Computed values

formula; system; theory; remark; result
gaseous ScBr2(NH2)⁺; doublet, cation of: amidodibromoscandium; ωB97X-D3(BJ); -; "energy of zero-point vibrations 0.702 eV; minimum harmonic frequency ω_min 33 cm⁻¹; highest harmonic frequency 3539 cm⁻¹"
gaseous As(vinyl)3⁺; doublet, cation of: trivinylarsine; ωB97X-D3(BJ); -; energy of zero-point vibrations 3.497 eV
gaseous CHF2CF2CH2F⁺; doublet, cation of: 1,1,2,2,3-pentafluoropropane; ωB97X-D3(BJ); -; energy of zero-point vibrations 1.751 eV
gaseous Ga(allyl)Me2; name: (allyl)dimethylgallium; ωB97X-D3(BJ); -; energy of zero-point vibrations 3.861 eV
gaseous HfF4⁺; doublet, cation of: hafnium tetrafluoride; ωB97X-D3(BJ); -; "energy of zero-point vibrations 0.198 eV; minimum harmonic frequency ω_min 60 cm⁻¹; highest harmonic frequency 738 cm⁻¹"
gaseous ZrCp2Cl⁻; singlet, anion of: chlorobis(cyclopentadienyl)zirconium; ωB97X-D3(BJ); a ground state's spin is unsure; energy of zero-point vibrations 4.572 eV
gaseous In(O2CH)3⁻; doublet, anion of: tris(formato)indium; ωB97X-D3(BJ); -; energy of zero-point vibrations 1.874 eV
gaseous SiCl3(OCH2CF3); name: trichloro(2,2,2-trifluoroethoxy)silane; ωB97X-D3(BJ); -; energy of zero-point vibrations 1.488 eV